DFT results

Rh5Co (P-3m1), (10-10) surface, 4.6 Å film by PBEsol => surface energy γ 2.73 J m⁻²
calcium zirconate (CaZrO3) (Cmcm, No. 63), (010) facet, 20.7 Å thick layer by r2SCAN+D3(BJ) => valence band maximum below the vacuum level 3.15 eV
ordered Hg0.4Zn0.6Te (Cm, No. 8) by HSE06 => calculated largest gap near EF 0.956 eV, calculated electronic gap between occupied and empty levels 0.956 eV
ScHf2Pt2 (P4/mbm) by WC => DOS within ~0.4 eV of EF 0.941 states/eV per atom
TiNi4P2 (P42/mnm), (001) surface, 7.0 Å film by r2SCAN+rVV10 => DOS within ~0.2 eV of EF 0.808 states/eV per atom
SrAu3Ag2 (P6/mmm), neutral Sr vacancy, 36-atom cell, from the pure elements by PBEsol (remark: doubtful) => energy of formation 2.73 eV
CdZnTe2 (P1) by r²SCAN => a-axis lattice constant 4.452 angstrom, length of lattice vector b 7.362 angstrom, length of lattice vector c 11.85 angstrom
YGaN2 (P3m1, No. 156), (11-20) facet, 3.5 Å thick layer by rSCAN => E_vac − E_CBM 1.85 eV
VSn2O6 (C2/m, No. 12) by HSE06 => net magnetic moment μ 0.11 μB/atom
Hf3Sc3Mn2Ru4 (I4/mmm, No. 139) by PBEsol => DOS within ~0.4 eV of EF 0.724 states/eV per atom, spin polarisation in the vicinity of the Fermi level -50.10 %, largest local magnetic moment (spin contribution) 1.907 μ_B, enthalpy of mixing ΔH_mix from the P4/mmm end members Sc3MnRu2 and Hf3MnRu2 -3.644 meV per atom
Ba2InO4 (I4/mmm, No. 139), (001) facet, 6.6 Å thick layer by SG4 => DOS within ~0.2 eV of EF 1.475 states/eV per atom
Mg5AgSn4 (P4/mmm, No. 123) by r²SCAN => calculated band-gap energy 0.00 eV
PbVAsO6 (P312) by r2SCANh => calculated largest gap near EF 1.268 eV, calculated electronic gap between occupied and empty levels 1.268 eV
spinel magnesium orthogermanate, Se substituting for O, substituted fraction x = 1/32 by HSE06 => calculated largest gap near EF 3.252 eV, calculated electronic gap between occupied and empty levels 3.252 eV [measured: Mg2GeO4 (spinel, Fd-3m): optical gap 5.1 eV (film, spectroscopic ellipsometry)]
Ti4CuAg5 (Amm2, No. 38) by r²SCAN => DOS within ~0.4 eV of EF 0.645 states/eV per atom, spin polarisation in the vicinity of the Fermi level 9.52 %, largest local magnetic moment (spin contribution) 0.891 μ_B
lead telluride (PbTe) (P63/mmc, No. 194), (11-20) facet, 13.5 Å thick layer by HSE06 => calculated direct band gap 1.161 eV [measured: bulk PbTe (rocksalt, Fm-3m): smallest direct gap 0.32 eV (300 K, direct)]